Relaxed structures from a DFT study of these cases:
- dicarbonyl(cyclopentadienyl)(ethyl)ruthenium adsorbed on a disordered RuO2 layer on Ru(0001), with 3.8 OH per nm² (a model of ruthenium's native oxide)
- the reaction RuCpEt(CO)2 → Ru(C5H5)(CO)2* + Et* (RuCpEt(CO)2 = dicarbonyl(cyclopentadienyl)(ethyl)ruthenium) on a disordered RuO2 layer on Ru(0001), with 3.8 OH per nm² (a model of ruthenium's native oxide)
- the reaction RuCpEt(CO)2 → C9H9O2Ru* + H* (by C-H scission; RuCpEt(CO)2 = dicarbonyl(cyclopentadienyl)(ethyl)ruthenium) on a disordered RuO2 layer on Ru(0001), with 3.8 OH per nm² (a model of ruthenium's native oxide)
- the reaction RuCpEt(CO)2 → Ru(C5H5)Et(CO)* + CO* (RuCpEt(CO)2 = dicarbonyl(cyclopentadienyl)(ethyl)ruthenium) on a disordered RuO2 layer on Ru(0001), with 3.8 OH per nm² (a model of ruthenium's native oxide)
- the reaction RuCpEt(CO)2 → RuC7H5O2* + C2H5* (RuCpEt(CO)2 = dicarbonyl(cyclopentadienyl)(ethyl)ruthenium) on a disordered RuO2 layer on Ru(0001), with 3.8 OH per nm² (a model of ruthenium's native oxide)

They can include metastable forms and reference structures, such as a clean host or a free molecule. Learned potentials proposed many of the starting structures, and made any amorphous part.

A slab (C9H16O37Ru92, net moment 2.6 μB), relaxed in r2SCAN+rVV10 with the first 25 atoms held:
154
Lattice="13.485 0 0 -6.7425 11.6784 0 0 0 30" pbc="T T F"
Ru 1.348 0.779 6
Ru 4.045 0.779 6
Ru 6.742 0.779 6
Ru 9.44 0.779 6
Ru 12.136 0.779 6
Ru 0 3.114 6
Ru 2.697 3.114 6
Ru 5.394 3.114 6
Ru 8.091 3.114 6
Ru 10.788 3.114 6
Ru -1.348 5.45 6
Ru 1.348 5.45 6
Ru 4.045 5.45 6
Ru 6.742 5.45 6
Ru 9.44 5.45 6
Ru -2.697 7.786 6
Ru 0 7.786 6
Ru 2.697 7.786 6
Ru 5.394 7.786 6
Ru 8.091 7.786 6
Ru -4.045 10.121 6
Ru -1.348 10.121 6
Ru 1.348 10.121 6
Ru 4.045 10.121 6
Ru 6.742 10.121 6
Ru 5.389 1.562 8.031
Ru 1.344 3.897 8.026
Ru 9.434 3.885 8.008
Ru -2.679 6.232 8.027
Ru -0.017 6.246 8.034
Ru -4.042 8.531 8.024
Ru 1.355 8.57 8.042
Ru 6.745 8.556 8.014
Ru -5.389 10.917 8.02
Ru -2.689 10.895 8.041
Ru 0 1.549 8.062
Ru 8.104 1.549 8.061
Ru 10.786 1.547 8.07
Ru 2.676 1.566 8.073
Ru -1.356 3.898 8.056
Ru 4.042 3.898 8.05
Ru 6.746 3.88 8.061
Ru 2.734 6.236 8.052
Ru 5.411 6.204 8.074
Ru 8.075 6.241 8.056
Ru -1.344 8.58 8.072
Ru 4.074 8.589 8.066
Ru -0.017 10.882 8.079
Ru 2.706 10.887 8.105
Ru 5.387 10.918 8.063
Ru 9.449 5.433 10.034
Ru 1.352 5.523 10.027
Ru -4.061 10.12 10.026
Ru 6.715 0.757 10.105
Ru 4.043 0.854 10.116
Ru 5.413 3.07 10.125
Ru 8.096 3.061 10.1
Ru 10.746 3.102 10.055
Ru -0.026 3.2 10.072
Ru 2.614 3.159 10.147
Ru 6.785 5.362 10.149
Ru 5.434 7.689 10.138
Ru -2.681 7.784 10.109
Ru -0.009 7.795 10.124
Ru 2.792 7.783 10.107
Ru 8.185 7.796 10.131
Ru 6.798 10.257 10.062
Ru 1.315 0.814 10.171
Ru 12.167 0.819 10.188
Ru 9.443 0.859 10.19
Ru -1.296 5.441 10.162
Ru 4.11 5.441 10.16
Ru 1.248 10.028 10.167
Ru -1.347 10.092 10.226
Ru 4.249 10.04 10.27
O 2.645 10.785 11.354
O -0.541 4.266 11.773
O 8.957 2.272 11.945
O 6.754 0.594 12.032
O 4.02 1.171 12.04
O 9.575 5.18 11.954
O 1.258 6.055 11.999
O 5.706 7.347 12.032
O 2.276 3.411 12.121
O 8.518 7.741 12.119
O 3.062 7.899 12.082
O -2.386 10.163 12.091
O 1.232 0.981 12.192
O 11.865 1.108 12.21
Ru 6.802 8.901 12.24
O 5.033 9.914 12.24
Ru -3.987 11.414 12.22
Ru 4.146 3.188 12.349
O 6.958 4.795 12.295
O 4.223 5.205 12.408
Ru 6.46 11.334 12.38
Ru 6.939 2.518 12.455
Ru -2.092 5.574 12.704
Ru -0.15 7.48 12.685
Ru -2.841 8.213 12.653
Ru 1.842 9.332 12.665
Ru -0.52 10.487 12.846
O -5.443 10.261 12.91
Ru 0.906 4.525 13.158
Ru 8.316 5.938 13.23
O 11.069 3.754 13.332
Ru 2.735 6.387 13.262
Ru 5.844 5.959 13.481
O 5.369 2.647 13.583
O -1.23 8.744 13.643
Ru 12.095 2.121 13.81
Ru 9.384 2.872 13.777
O -0.469 5.838 13.79
O -3.32 6.677 13.775
O 1.415 7.796 13.84
O 1.072 10.569 13.86
H 5.237 1.018 14.033
H 7.912 0.825 14.084
O 0.169 3.002 14.056
O 7.736 1.778 14.236
O 5.161 0.058 14.303
O 7.145 7.101 14.29
O 12.896 0.296 14.407
O 8.52 4.386 14.363
O 4.331 6.92 14.45
O 2.306 4.878 14.632
H -4.602 8.881 14.603
H 5.438 11.459 14.801
O 10.589 1.99 14.906
H 6.582 4.216 14.995
O 5.798 4.792 14.994
H 4.277 6.478 15.31
H 1.842 5.243 15.398
C -4.654 9.016 15.67
C -1.286 11.624 15.697
H -0.225 11.405 15.839
H -4.946 11.222 15.858
H -1.839 10.694 16.027
H 5.54 2.04 16.133
H 3.925 1.334 16.298
C -4.865 10.257 16.339
H 8.977 6.931 16.436
O -0.822 7.2 16.432
C 4.99 1.156 16.459
C -1.58 8.036 16.618
C 8.852 7.983 16.644
Ru -2.892 9.32 17.061
H 5.165 1.008 17.526
C -4.935 10.003 17.729
C -4.786 8.586 17.928
H -5.089 10.738 18.504
C -1.965 9.777 18.624
H 8.659 8.068 18.873
O -1.477 10.019 19.635

A slab (C9H16O37Ru92, net moment 4.1 μB), relaxed in r2SCAN+rVV10 with the first 25 atoms held:
154
Lattice="13.485 0 0 -6.7425 11.6784 0 0 0 30" pbc="T T F"
Ru 1.348 0.779 6
Ru 4.045 0.779 6
Ru 6.742 0.779 6
Ru 9.44 0.779 6
Ru 12.136 0.779 6
Ru 0 3.114 6
Ru 2.697 3.114 6
Ru 5.394 3.114 6
Ru 8.091 3.114 6
Ru 10.788 3.114 6
Ru -1.348 5.45 6
Ru 1.348 5.45 6
Ru 4.045 5.45 6
Ru 6.742 5.45 6
Ru 9.44 5.45 6
Ru -2.697 7.786 6
Ru 0 7.786 6
Ru 2.697 7.786 6
Ru 5.394 7.786 6
Ru 8.091 7.786 6
Ru -4.045 10.121 6
Ru -1.348 10.121 6
Ru 1.348 10.121 6
Ru 4.045 10.121 6
Ru 6.742 10.121 6
Ru 5.387 1.559 8.029
Ru 1.337 3.898 8.025
Ru 4.035 3.902 8.038
Ru 9.433 3.88 8.013
Ru -2.681 6.225 8.022
Ru -0.019 6.244 8.035
Ru -4.043 8.545 8.04
Ru -1.345 8.569 8.05
Ru 1.354 8.567 8.036
Ru 6.744 8.56 8.019
Ru -5.375 10.916 8.039
Ru -2.701 10.889 8.039
Ru 0.005 1.539 8.07
Ru 8.099 1.547 8.064
Ru 10.784 1.543 8.072
Ru 2.668 1.565 8.072
Ru -1.359 3.896 8.058
Ru 6.745 3.882 8.06
Ru 2.73 6.237 8.053
Ru 5.411 6.209 8.074
Ru 8.074 6.237 8.055
Ru 4.073 8.59 8.068
Ru -0.001 10.892 8.058
Ru 2.714 10.888 8.103
Ru 5.393 10.915 8.072
Ru 9.44 5.419 10.037
Ru 1.345 5.526 10.027
Ru 6.684 0.753 10.11
Ru 4.036 0.869 10.103
Ru 5.385 3.087 10.102
Ru 8.093 3.058 10.109
Ru 10.741 3.092 10.056
Ru -0.032 3.187 10.077
Ru 2.605 3.167 10.132
Ru 6.775 5.36 10.146
Ru -2.689 7.736 10.085
Ru 5.429 7.695 10.148
Ru -0.015 7.797 10.113
Ru 2.777 7.792 10.102
Ru 8.166 7.779 10.127
Ru 1.25 10.028 10.148
Ru -3.994 10.064 10.104
Ru 6.824 10.257 10.069
Ru 1.312 0.83 10.215
Ru 12.169 0.813 10.191
Ru 9.435 0.85 10.2
Ru -1.303 5.443 10.172
Ru 4.102 5.454 10.158
Ru -1.3 10.126 10.157
Ru 4.256 10.051 10.286
O 2.61 10.767 11.385
O -0.605 4.282 11.768
O -2.718 9.879 11.81
O 8.886 2.191 11.948
O 6.577 0.569 12.035
O 3.994 1.301 11.982
O 9.51 5.108 11.956
O 1.195 6.088 11.993
O 5.693 7.387 12.049
O 2.242 3.464 12.098
O 8.454 7.656 12.125
O 2.995 7.958 12.075
O 11.896 1.126 12.221
Ru 6.817 8.924 12.246
O 5.074 9.958 12.236
O 1.297 1.008 12.251
Ru 4.116 3.267 12.333
O 6.885 4.803 12.279
Ru -3.915 11.498 12.348
Ru 6.855 2.469 12.443
O 4.16 5.284 12.396
Ru 6.514 11.364 12.385
Ru -2.991 8.036 12.627
Ru -2.151 5.504 12.721
Ru -0.269 7.49 12.674
Ru 1.695 9.367 12.666
Ru -0.801 10.441 12.786
O -5.408 10.262 12.913
Ru 0.861 4.55 13.142
Ru 2.669 6.443 13.25
Ru 8.251 5.868 13.252
O 10.993 3.693 13.359
O 5.347 2.756 13.539
Ru 5.791 5.983 13.484
O -1.425 8.7 13.584
Ru 12.047 2.094 13.847
Ru 9.298 2.792 13.773
O -0.534 5.832 13.788
O -3.395 6.547 13.82
O 1.305 7.826 13.817
O 0.769 10.558 13.793
O -2.451 11.208 13.858
O 0.133 2.993 13.971
H 7.735 0.773 14.114
H 4.489 0.406 14.229
O 7.633 1.742 14.22
O 7.132 7.049 14.322
O 12.883 0.283 14.408
O 8.424 4.292 14.355
O 4.279 6.979 14.423
H 2.165 1.963 14.466
O 2.293 4.884 14.575
H 5.449 11.42 14.811
O 10.484 1.865 14.862
H 6.468 4.224 15.03
O 5.688 4.804 14.986
H 4.216 6.608 15.316
C 2.639 1.635 15.379
H 1.891 5.166 15.41
H 4.247 3.149 15.719
H -5.328 11.522 15.922
C 3.721 2.265 16.049
C 2.219 0.518 16.175
O -1.021 2.884 16.764
C 0.093 2.726 17.027
C 3.052 0.459 17.316
C 3.977 1.537 17.255
Ru 1.884 2.448 17.371
C 2.108 4.22 17.829
H 4.753 1.756 17.972
O 2.277 5.347 18.023
H -3.766 11.414 18.113
H 0.94 0.966 19.367
C 1.349 1.979 19.406
H 0.545 2.638 19.732
H 3.33 1.384 20.1
C 2.517 2.061 20.37
H 2.935 3.069 20.417
H 2.199 1.793 21.385

A slab (C9H16O37Ru92, net moment 4 μB), relaxed in r2SCAN+rVV10 with the first 25 atoms held:
154
Lattice="13.485 0 0 -6.7425 11.6784 0 0 0 30" pbc="T T F"
Ru 1.348 0.779 6
Ru 4.045 0.779 6
Ru 6.742 0.779 6
Ru 9.44 0.779 6
Ru 12.136 0.779 6
Ru 0 3.114 6
Ru 2.697 3.114 6
Ru 5.394 3.114 6
Ru 8.091 3.114 6
Ru 10.788 3.114 6
Ru -1.348 5.45 6
Ru 1.348 5.45 6
Ru 4.045 5.45 6
Ru 6.742 5.45 6
Ru 9.44 5.45 6
Ru -2.697 7.786 6
Ru 0 7.786 6
Ru 2.697 7.786 6
Ru 5.394 7.786 6
Ru 8.091 7.786 6
Ru -4.045 10.121 6
Ru -1.348 10.121 6
Ru 1.348 10.121 6
Ru 4.045 10.121 6
Ru 6.742 10.121 6
Ru 5.386 1.56 8.03
Ru 1.338 3.898 8.026
Ru 4.035 3.901 8.04
Ru 9.433 3.88 8.012
Ru -2.68 6.225 8.021
Ru -0.018 6.244 8.034
Ru -4.043 8.546 8.041
Ru -1.346 8.569 8.049
Ru 1.354 8.567 8.036
Ru 6.744 8.559 8.017
Ru -5.374 10.916 8.038
Ru -2.701 10.89 8.04
Ru 0.005 1.539 8.069
Ru 8.099 1.547 8.065
Ru 10.783 1.544 8.072
Ru 2.668 1.566 8.073
Ru -1.359 3.895 8.058
Ru 6.745 3.882 8.061
Ru 2.73 6.236 8.054
Ru 5.411 6.208 8.074
Ru 8.074 6.237 8.054
Ru 4.073 8.589 8.068
Ru -0.001 10.893 8.058
Ru 2.714 10.887 8.102
Ru 5.394 10.913 8.07
Ru 9.439 5.42 10.035
Ru 1.345 5.527 10.028
Ru 6.685 0.753 10.11
Ru 4.035 0.87 10.104
Ru 5.388 3.087 10.105
Ru 8.092 3.057 10.112
Ru 10.741 3.092 10.057
Ru -0.032 3.187 10.076
Ru 2.602 3.167 10.14
Ru 6.775 5.36 10.146
Ru -2.688 7.737 10.086
Ru 5.429 7.694 10.147
Ru -0.015 7.797 10.112
Ru 2.777 7.792 10.102
Ru 8.166 7.78 10.127
Ru 1.251 10.029 10.147
Ru -3.992 10.066 10.107
Ru 6.825 10.254 10.066
Ru 1.312 0.83 10.211
Ru 12.167 0.81 10.185
Ru 9.436 0.851 10.2
Ru -1.302 5.442 10.168
Ru 4.102 5.453 10.16
Ru -1.3 10.127 10.154
Ru 4.257 10.049 10.283
O 2.614 10.768 11.382
O -0.598 4.285 11.767
O -2.723 9.883 11.81
O 6.585 0.567 12.033
O 3.991 1.304 11.982
O 8.892 2.183 11.951
O 9.502 5.118 11.953
O 1.193 6.096 11.994
O 5.694 7.384 12.048
O 2.235 3.466 12.109
O 8.454 7.657 12.125
O 2.999 7.955 12.075
O 1.289 1.006 12.247
O 11.887 1.107 12.209
Ru 6.817 8.921 12.244
O 5.072 9.953 12.236
Ru 4.108 3.269 12.336
O 6.884 4.805 12.279
Ru 6.864 2.467 12.443
O 4.154 5.285 12.404
Ru 6.513 11.354 12.383
Ru -3.916 11.502 12.358
Ru -2.994 8.043 12.629
Ru -2.154 5.514 12.71
Ru -0.27 7.502 12.675
Ru 1.705 9.37 12.664
Ru -0.793 10.439 12.781
O -5.41 10.256 12.92
Ru 0.855 4.564 13.15
O 10.989 3.688 13.315
Ru 8.248 5.87 13.254
Ru 2.665 6.448 13.255
O 5.353 2.758 13.53
Ru 5.787 5.982 13.486
O -1.429 8.706 13.586
Ru 12.047 2.1 13.818
Ru 9.308 2.792 13.776
O -0.543 5.844 13.782
O -3.395 6.548 13.819
O 1.307 7.833 13.819
O 0.776 10.56 13.79
O -2.423 11.215 13.847
O 0.104 3.025 14.012
H 7.741 0.773 14.121
H 4.524 0.411 14.217
O 7.642 1.743 14.228
O 8.424 4.295 14.343
O 7.131 7.047 14.325
O 12.89 0.298 14.397
O 4.277 6.978 14.43
H 1.86 1.863 14.557
O 2.255 4.923 14.608
H 5.469 11.438 14.825
O 10.532 1.924 14.895
H 6.434 4.205 15.03
O 5.671 4.805 14.989
C 2.483 1.47 15.347
H 4.217 6.587 15.314
H 1.79 5.236 15.4
H 4.055 3.06 15.622
H -5.266 11.223 15.824
C 3.632 2.113 15.922
C 2.266 0.249 16.034
O 0.445 4.491 16.945
C 3.277 0.127 17.04
C 4.117 1.265 16.955
C 1.02 3.517 17.193
Ru 2.002 1.996 17.497
H 4.96 1.475 17.595
H -3.349 10.98 17.725
H 4.537 3.96 17.975
H 3.148 5.001 18.257
C 0.729 1.351 18.686
C 3.769 4.222 18.706
C 2.938 3.029 19.143
O -0.064 0.938 19.41
H 3.556 2.275 19.637
H 4.28 4.674 19.565
H 2.177 3.341 19.858

A slab (C9H16O37Ru92, net moment 3.8 μB), relaxed in r2SCAN+rVV10 with the first 25 atoms held:
154
Lattice="13.485 0 0 -6.7425 11.6784 0 0 0 30" pbc="T T F"
Ru 1.348 0.779 6
Ru 4.045 0.779 6
Ru 6.742 0.779 6
Ru 9.44 0.779 6
Ru 12.136 0.779 6
Ru 0 3.114 6
Ru 2.697 3.114 6
Ru 5.394 3.114 6
Ru 8.091 3.114 6
Ru 10.788 3.114 6
Ru -1.348 5.45 6
Ru 1.348 5.45 6
Ru 4.045 5.45 6
Ru 6.742 5.45 6
Ru 9.44 5.45 6
Ru -2.697 7.786 6
Ru 0 7.786 6
Ru 2.697 7.786 6
Ru 5.394 7.786 6
Ru 8.091 7.786 6
Ru -4.045 10.121 6
Ru -1.348 10.121 6
Ru 1.348 10.121 6
Ru 4.045 10.121 6
Ru 6.742 10.121 6
Ru 5.385 1.56 8.031
Ru 1.338 3.899 8.027
Ru 4.035 3.901 8.04
Ru 9.433 3.879 8.014
Ru -2.68 6.225 8.022
Ru -0.018 6.243 8.034
Ru -4.043 8.545 8.04
Ru -1.348 8.568 8.047
Ru 1.353 8.568 8.039
Ru 6.744 8.559 8.016
Ru -5.374 10.918 8.036
Ru -2.701 10.891 8.037
Ru 0.006 1.539 8.069
Ru 8.098 1.548 8.065
Ru 10.782 1.544 8.074
Ru 2.666 1.566 8.074
Ru -1.359 3.896 8.058
Ru 6.745 3.881 8.062
Ru 2.73 6.236 8.052
Ru 5.412 6.208 8.073
Ru 8.074 6.236 8.054
Ru 4.072 8.591 8.064
Ru 0.003 10.893 8.064
Ru 2.713 10.887 8.103
Ru 5.393 10.914 8.067
Ru 9.44 5.419 10.034
Ru 1.345 5.53 10.03
Ru 6.682 0.755 10.112
Ru 4.033 0.871 10.103
Ru 5.385 3.089 10.107
Ru 8.095 3.058 10.112
Ru 10.742 3.093 10.059
Ru -0.032 3.189 10.078
Ru 2.602 3.172 10.139
Ru 6.775 5.357 10.147
Ru -2.69 7.738 10.085
Ru 5.431 7.697 10.137
Ru -0.016 7.798 10.112
Ru 2.775 7.795 10.097
Ru 8.169 7.779 10.124
Ru -3.986 10.064 10.102
Ru -1.304 10.131 10.148
Ru 6.827 10.257 10.059
Ru 1.307 0.835 10.229
Ru 12.164 0.81 10.181
Ru 9.432 0.852 10.199
Ru -1.302 5.441 10.171
Ru 4.103 5.456 10.159
Ru 1.248 10.021 10.165
Ru 4.261 10.051 10.281
O 2.609 10.78 11.383
O -0.585 4.288 11.772
O -2.745 9.878 11.822
O 8.874 2.179 11.948
O 6.571 0.575 12.033
O 3.982 1.319 11.978
O 9.512 5.114 11.95
O 1.19 6.109 11.998
O 5.715 7.38 12.032
O 2.24 3.488 12.107
O 8.463 7.648 12.121
O 2.977 7.991 12.059
O 11.894 1.1 12.204
Ru 6.836 8.922 12.233
O 5.101 9.949 12.211
O 1.293 1.027 12.263
Ru 4.111 3.282 12.345
O 6.893 4.782 12.29
Ru -3.92 11.513 12.344
O 4.162 5.3 12.392
Ru 6.531 11.356 12.38
Ru 6.851 2.476 12.458
Ru -2.996 8.032 12.629
Ru -2.14 5.51 12.71
Ru -0.265 7.523 12.68
Ru 1.699 9.42 12.719
Ru -0.838 10.436 12.769
O -5.393 10.256 12.917
Ru 0.865 4.573 13.158
Ru 2.67 6.474 13.24
O 10.997 3.673 13.287
Ru 8.26 5.859 13.254
Ru 5.798 5.983 13.475
O 5.33 2.75 13.56
O -1.444 8.71 13.596
Ru 12.073 2.1 13.807
Ru 9.314 2.785 13.766
O -0.539 5.851 13.787
O -3.388 6.538 13.821
O 1.302 7.851 13.835
O 0.688 10.582 13.82
O -2.446 11.269 13.86
O 0.119 3.035 14.039
H 4.557 0.489 14.12
H 7.727 0.771 14.123
O 7.645 1.743 14.233
O 8.44 4.288 14.346
O 7.147 7.048 14.319
O 12.885 0.284 14.401
O 4.302 7.022 14.355
O 3.3 10.135 14.376
O 2.284 4.943 14.593
H 5.41 11.44 14.755
O 10.553 1.929 14.882
H 6.359 4.157 15.005
O 5.677 4.847 15.005
H 4.243 6.78 15.292
H 1.882 5.298 15.4
C 3.549 9.691 15.425
H 6.745 8.98 15.699
C 6.312 8.922 16.687
H 9.867 0.482 16.862
H 6.053 6.729 16.937
O 1.872 6.936 16.941
C 2.685 7.754 16.988
Ru 4.046 9.014 17.044
C 5.941 7.726 17.34
H 6.224 11.063 17.345
H 1.649 10.217 17.514
C 6.024 10.024 17.556
C 9.786 0.133 17.893
C 2.628 10.355 17.974
H 10.748 0.322 18.376
H 9.045 0.769 18.392
C 5.416 8.082 18.628
C 5.486 9.49 18.76
H 2.551 10.016 19.009
H 5.054 7.393 19.377
H 5.153 10.062 19.612

A slab (C9H16O37Ru92, net moment 4 μB), relaxed in r2SCAN+rVV10 with the first 25 atoms held:
154
Lattice="13.485 0 0 -6.7425 11.6784 0 0 0 30" pbc="T T F"
Ru 1.348 0.779 6
Ru 4.045 0.779 6
Ru 6.742 0.779 6
Ru 9.44 0.779 6
Ru 12.136 0.779 6
Ru 0 3.114 6
Ru 2.697 3.114 6
Ru 5.394 3.114 6
Ru 8.091 3.114 6
Ru 10.788 3.114 6
Ru -1.348 5.45 6
Ru 1.348 5.45 6
Ru 4.045 5.45 6
Ru 6.742 5.45 6
Ru 9.44 5.45 6
Ru -2.697 7.786 6
Ru 0 7.786 6
Ru 2.697 7.786 6
Ru 5.394 7.786 6
Ru 8.091 7.786 6
Ru -4.045 10.121 6
Ru -1.348 10.121 6
Ru 1.348 10.121 6
Ru 4.045 10.121 6
Ru 6.742 10.121 6
Ru 5.386 1.56 8.03
Ru 1.338 3.898 8.026
Ru 4.035 3.901 8.04
Ru 9.433 3.88 8.012
Ru -2.68 6.225 8.022
Ru -0.018 6.244 8.034
Ru -4.043 8.546 8.041
Ru 1.354 8.568 8.036
Ru 6.744 8.559 8.017
Ru -5.375 10.916 8.038
Ru -2.701 10.89 8.04
Ru 0.006 1.538 8.069
Ru 8.099 1.547 8.065
Ru 10.782 1.544 8.071
Ru 2.667 1.564 8.073
Ru -1.359 3.895 8.057
Ru 6.745 3.882 8.061
Ru 2.73 6.236 8.053
Ru 5.411 6.209 8.074
Ru 8.074 6.237 8.054
Ru -1.345 8.57 8.05
Ru 4.073 8.589 8.067
Ru -0.001 10.893 8.059
Ru 2.713 10.888 8.103
Ru 5.392 10.914 8.069
Ru 9.44 5.42 10.035
Ru 1.345 5.526 10.028
Ru 6.685 0.754 10.112
Ru 4.035 0.87 10.104
Ru 5.387 3.087 10.104
Ru 8.092 3.058 10.112
Ru 10.74 3.092 10.056
Ru -0.031 3.187 10.076
Ru 2.603 3.166 10.136
Ru 6.775 5.361 10.146
Ru -2.688 7.738 10.086
Ru 5.429 7.696 10.147
Ru -0.014 7.796 10.113
Ru 2.776 7.791 10.101
Ru 8.166 7.781 10.126
Ru 1.25 10.028 10.15
Ru -3.994 10.067 10.105
Ru 6.823 10.254 10.064
Ru 1.309 0.828 10.225
Ru 12.165 0.812 10.181
Ru 9.434 0.851 10.201
Ru -1.303 5.442 10.169
Ru 4.102 5.454 10.159
Ru -1.301 10.126 10.158
Ru 4.254 10.051 10.283
O 2.61 10.767 11.385
O -0.604 4.277 11.766
O -2.715 9.89 11.81
O 6.582 0.572 12.038
O 3.995 1.301 11.983
O 8.892 2.19 11.955
O 9.508 5.116 11.954
O 1.194 6.086 11.995
O 5.691 7.392 12.05
O 2.24 3.464 12.101
O 8.457 7.664 12.123
O 2.992 7.956 12.074
O 11.886 1.115 12.201
Ru 6.818 8.926 12.244
O 5.074 9.961 12.231
O 1.296 1.013 12.264
Ru 4.115 3.268 12.335
O 6.887 4.811 12.276
Ru 6.864 2.471 12.447
O 4.16 5.285 12.398
Ru 6.516 11.364 12.376
Ru -3.916 11.502 12.357
Ru -2.989 8.047 12.626
Ru -2.152 5.512 12.713
Ru -0.266 7.491 12.673
Ru 1.699 9.37 12.669
Ru -0.795 10.448 12.79
O -5.41 10.263 12.917
Ru 0.852 4.547 13.146
Ru 8.252 5.878 13.249
O 10.997 3.694 13.334
Ru 2.669 6.443 13.251
O 5.352 2.762 13.536
Ru 5.793 5.986 13.483
O -1.421 8.704 13.582
Ru 12.044 2.093 13.822
Ru 9.31 2.8 13.781
O -0.538 5.833 13.783
O -3.393 6.554 13.816
O 1.307 7.826 13.818
O 0.775 10.56 13.799
O -2.448 11.205 13.858
O 0.121 2.991 13.997
H 7.739 0.782 14.129
O 7.643 1.752 14.231
H 4.486 0.393 14.254
O 8.426 4.303 14.345
O 7.132 7.057 14.319
O 12.823 0.254 14.386
O 4.279 6.978 14.425
H 2.495 2.455 14.612
O 2.277 4.891 14.576
H 5.361 11.398 14.748
O 10.525 1.919 14.897
H 6.505 4.236 15.011
O 5.711 4.798 14.976
H 4.214 6.612 15.32
C 2.839 1.823 15.415
H 1.885 5.183 15.412
H 1.249 0.248 15.486
C 2.167 0.649 15.888
H 4.705 2.835 16.083
C 4.004 2.023 16.203
H 3.797 4.93 16.693
O -0.149 4.027 16.925
C 2.915 0.145 16.977
C 4.05 0.988 17.183
C 0.736 3.338 17.199
H 2.332 5.617 17.442
Ru 2.176 2.241 17.558
C 3.306 5.156 17.643
H -4.075 10.949 17.56
H 4.819 0.85 17.927
H 3.913 5.915 18.153
C 3.162 3.913 18.506
H 4.146 3.519 18.771
C 1.479 1.822 19.221
H 2.655 4.167 19.436
O 1.051 1.544 20.252
